First-principles data

| crystal | case | theory | remark | initial-state chemical shift of the Ga 1s binding energy from its mean in the defect-free film [eV] | Ga 1s binding energy shift without final-state effects, relative to the same atom in the absence of the defect [eV] |
|---|---|---|---|---|---|
| amorphous In-Ga-Zn oxide (In:Ga:Zn = 2:3:1) | Ga atom (bonded to 4 O; 3.45 Å from the defect) at interstitial H (charge -1; as H on metal; nearest metals In at 2.0 Å, In at 2.0 Å, Ga at 2.6 Å, Zn at 3.2 Å and In at 3.3 Å) | r2SCAN meta-GGA | not checked against measurements; a learned potential made the glass; usually not the lowest form at this charge; without the cell's charged background, about 0.2 eV higher per unit of positive charge; with the core hole its sign may differ | -0.41 | 0.10 |